crystal & system & method & remark & height above the topmost non-hydrogen atom of the adsorbate-free surface [Å] \\
\hline
bare (0001)-oriented β-Si$_3$N$_4$ surface & F atom (in F4Mo; bonded to Mo; F-Mo 1.83 Å; one of 2 alike) of reacted MoF6 (split into F3Mo (on N) and 3 × F (on Si)), adsorbate coverage of 0.67 per nm² & r2SCAN+rVV10 & the surface is metastable, as it has a lower form; other products may be lower & 2.2 \\
hydroxylated monoclinic HfO2(-111), with 2.3 terminal OH and 2.3 bridging OH per nm² & Cl atom (in Cl5W; bonded to W; Cl-W 2.32 Å; one of 2 alike) of reacted WCl6 (split into Cl5W (on Hf and O) and Cl (on Hf)), coverage 0.76 per nm² & r2SCAN+rVV10 & other products may be lower & 3.9 \\
α-cristobalite SiO$_2$(101) surface with 4.9 single silanol groups per nm² & F atom (in a molecule with no bond to the surface; bonded to I; F-I 1.89 Å; one of 4 alike) of intact adsorbed IF5, adsorbate coverage of 0.61 per nm² & r2SCAN+rVV10 & - & 1.5 \\
pristine Al(111) & Cl atom (bonded to Ta, and to Al of the surface; Cl-Ta 2.50 Å, Cl-surface Al 2.32 Å; one of 2 alike) of intact adsorbed TaCl5, adsorbate coverage of 0.91 per nm² & r2SCAN+rVV10 & - & 2.7 \\
Ru(0001), with a quarter layer of O in hcp hollows (2×2) & O atom (in C12H9Co2O6; bonded to C, and to Ru of the surface; O-C 1.28 Å, O-surface Ru 2.11 Å) of reacted dicobalt hexacarbonyl tert-butylacetylene (split into C12H9Co2O6 (on O and Ru) and H (on Ru)), coverage 0.57 per nm² & r2SCAN+rVV10 & other products may be lower & 0.9 \\
bare Si0.5Ge0.5(100), with buckled dimers (p(2×2)) & F atom (bonded to Si of the surface; F-surface Si 1.61 Å) of reacted XeF2 (split into Xe (with no bond to the surface) and 2 × F (on Si)), coverage 0.82 per nm² & r2SCAN+rVV10 & one random arrangement of the alloy; other products may be lower & 1.0 \\
amorphous InGaZnO$_4$ surface with OH at an areal density of 6.9 nm⁻² & N atom (bonded to 2 C and Hf; N-C 1.45 Å, N-Hf 2.01 Å; one of 2 alike) of intact adsorbed Hf(NEtMe)4, adsorbate coverage of 0.43 per nm² & r2SCAN+rVV10 & one small patch, and a learned potential made the glass; the surface is metastable, as it has a lower form; at best metastable, as a reacted form is lower & 0.9 \\
unfunctionalized (10-10) face of ZnO in the wurtzite structure & Cl atom (in Cl3Si; bonded to Si; Cl-Si 2.02 Å; one of 2 alike) of the adsorbed product of the step Si2Cl6 → SiCl3* + SiCl3* (SiCl3 = trichlorosilyl), adsorbate coverage of 0.75 per nm² & r2SCAN+rVV10 & the product may have lower forms & 2.7 \\
clean (111) facet of bixbyite-structured In$_2$O$_3$ & Cl atom (in Cl3Si; bonded to Si; Cl-Si 2.01 Å; one of 2 alike) of reacted SiCl4 (split into Cl3Si (on O) and Cl (on In)), adsorbate coverage of 0.56 per nm² & r2SCAN+rVV10 & other products may be lower & 2.9 \\
bare bixbyite Y2O3(111) & F atom (in F5Mo; bonded to Mo; F-Mo 1.84 Å; one of 3 alike) of reacted MoF6 (split into F5Mo (on O and Y) and F (on Y)), coverage 0.52 per nm² & r2SCAN+rVV10 & other products may be lower & 2.5 \\